copper cluster (4 atoms) on SiO2 (α-cristobalite, (101) surface, 4.9 Si-CH3 per nm²), lowest-energy non-flat-lying structure by r2SCAN+rVV10 => shortest Cu-Cu distance within the cluster 2.22 Å, shortest distance to a surface O atom 2.04 Å, net Bader charge on the cluster 0.05 e, net Hirshfeld spin moment on the cluster 0.0 μB, adhesion energy against the free cluster frozen in this shape (positive if bound) 1.41 eV
6-atom Cu cluster on β-Si3N4(10-10) with 4.5 NH2 and 4.5 NH per nm², lowest-energy non-flat-lying structure by r2SCAN+rVV10 => shortest Cu-Cu distance within the cluster 2.26 Å, shortest distance to a surface N atom 1.98 Å, net Bader charge on the cluster -0.10 e, net Hirshfeld spin moment on the cluster 0.0 μB, adhesion energy against the free cluster frozen in this shape (positive if bound) 3.83 eV
2-atom Cu cluster on hydroxylated α-Al2O3(0001), with 15.3 bridging OH per nm², lowest-energy structure lying parallel to the surface by r2SCAN+rVV10 (remark: may include a change of the surface itself) => shortest Cu-Cu distance within the cluster 2.22 Å, shortest distance to a surface O atom 2.15 Å, net Bader charge on the cluster -0.01 e, net Hirshfeld spin moment on the cluster 0.0 μB, adhesion energy against the free cluster frozen in this shape (positive if bound) 0.71 eV
Cu4 cluster adsorbed on monolayer MoS2, lowest-energy non-flat-lying structure by r2SCAN+rVV10 => shortest Cu-Cu distance within the cluster 2.25 Å, shortest distance to a surface S atom 2.12 Å, net Bader charge on the cluster 0.53 e, net Hirshfeld spin moment on the cluster 0.0 μB, adhesion energy against the free cluster frozen in this shape (positive if bound) 2.94 eV
cluster of 5 Cu atoms on graphene, lowest-energy non-flat-lying structure by r2SCAN+rVV10 => shortest Cu-Cu distance within the cluster 2.29 Å, shortest distance to a surface C atom 2.10 Å, net Bader charge on the cluster 0.55 e, net Hirshfeld spin moment on the cluster 0.2 μB, adhesion energy against the free cluster frozen in this shape (positive if bound) 1.55 eV
6-atom Cu cluster on bare bixbyite In2O3(111), lowest-energy non-flat-lying structure by r2SCAN+rVV10 => shortest Cu-Cu distance within the cluster 2.29 Å, shortest distance to a surface O atom 1.86 Å, net Bader charge on the cluster 1.11 e, net Hirshfeld spin moment on the cluster 0.0 μB, adhesion energy against the free cluster frozen in this shape (positive if bound) 6.49 eV
a 3-atom Cu cluster on Si(100)-(2×1), with one F on each dimer atom, lowest form found, including any reaction with the surface by r2SCAN+rVV10 (remark: an atom lies within the surface; it reacts with the surface, and a lower structure may well be missing) => shortest Cu-Cu distance within the cluster 2.33 Å, shortest distance to a surface F atom 2.12 Å, net Hirshfeld spin moment on the cluster 0.3 μB, adhesion energy against the free cluster frozen in this shape (positive if bound) 5.13 eV
Cu6/Mo(110), lowest-energy non-flat-lying structure by r2SCAN+rVV10 => shortest Cu-Cu distance within the cluster 2.32 Å, shortest distance to a surface Mo atom 2.45 Å, net Bader charge on the cluster -1.13 e, net Hirshfeld spin moment on the cluster 0.0 μB, adhesion energy against the free cluster frozen in this shape (positive if bound) 12.39 eV
Cu6/Ta(110), lowest-energy structure lying parallel to the surface by r2SCAN+rVV10 => shortest Cu-Cu distance within the cluster 2.56 Å, shortest distance to a surface Ta atom 2.50 Å, net Bader charge on the cluster -2.34 e, net Hirshfeld spin moment on the cluster 0.0 μB, adhesion energy against the free cluster frozen in this shape (positive if bound) 15.69 eV
cluster of 4 Cu atoms on TiN(111) where the next N layer is replaced in full by F, lowest-energy non-flat-lying structure by r2SCAN+rVV10 (remark: an idealized termination) => shortest Cu-Cu distance within the cluster 2.23 Å, shortest distance to a surface F atom 2.04 Å, net Bader charge on the cluster 0.18 e, net Hirshfeld spin moment on the cluster 0.0 μB, adhesion energy against the free cluster frozen in this shape (positive if bound) 0.76 eV